Calculated properties

When the Ta-Mn-Ni compound TaMnNi2 (I4/mmm, No. 139) is calculated with MS-B86bl, the magnetic moment is 0.67 μB/atom.

We ran AM05 on alpha-MnSe (Fm-3m) (remark: not the ground state) and found that its magnetic moment is 2.32 μB/atom.

We ran DFT-PBEsol on MgCoNiIn (F-43m) and found that its magnetic moment is 0.07 μB/atom.

When the zirconium vanadium telluride ZrVTe4 (P-3m1, No. 164) (2:2 superlattice) is calculated with DFT (LDA), the magnetic moment is 0.20 μB/atom.

When L12-ordered CrPt3 is calculated with DFT (LDA), the magnetic moment is 0.65 μB/atom. In the lab, CrPt3 (Pm-3m) shows a saturation moment per atom of 0.545 μB (Cu3Au type, 0 K, ordered state).

We ran optB88-vdW on the Co-Ag-Cu compound CoAgCu4 (Amm2, No. 38) (1:1 superlattice) and found that its magnetic moment is 0.23 μB/atom.

When 1T-VTe2 (P-3m1, No. 164) is calculated with rev-vdW-DF2, the magnetic moment is 0.25 μB/atom.

When FeCo2Ir2ZnGa2 (P4mm) (1 + 1 superlattice) is calculated with DFT-PBEsol, the magnetic moment is 0.59 μB/atom.